Calculated properties

Crystal & Space group & Method & Shear modulus [GPa] & Young's modulus [GPa] \\
\hline
ScNbC2 & P6_3/mmc, hexagonal & r2SCAN & 145 & 360 \\